Simulation summary

formula, space group, case, functional, result
HfSn2PtSe8, Cm, -, rVV10, ΔHf -0.5 eV atom⁻¹
Ca2CrN3, #2, -, revTPSS, computed direct band gap 0.977 eV
KSnFI2, P21/m, -, HSE06+D3, a-axis length 8.378 Å; b lattice parameter 4.518 Å; length of lattice vector c 9.334 Å; mass density 4.332 g cm⁻³; mean NN distance 2.654 Å; angle between the a and c axes of the conventional cell 110.9 deg
Ga7P6As, #146, "tin incorporated on the gallium sublattice (Sn_{Ga}) (site 3 of 3), 1 in 14", r²SCAN, a-axis length 10.32 Å; length of lattice vector c 9.552 Å; average distance from the impurity site to the 4 nearest atoms 2.541 Å; per-atom volume change ΔV/V0 1.867 %
Sr6RhGa2, #189, "(10-10) surface plane, 15.3 Å film", PBEsol, DOS near EF (about ±0.2 eV) 0.864 states/eV per atom
Zr2BN, #63, -, vdW-DF, computed energy gap 0.0 eV
YMoN3, P21/m, "(110) surface, 11.9 Å film", LDA, ionization energy 5.8 eV
GdNi4As2, P42/mnm, "(100) surface, 14.4 Å film", PBEsol, mean NN distance 2.411 Å; geometric slab thickness excluding atomic radii 14.06 Å; shortest nearest-neighbor distance 2.246 Å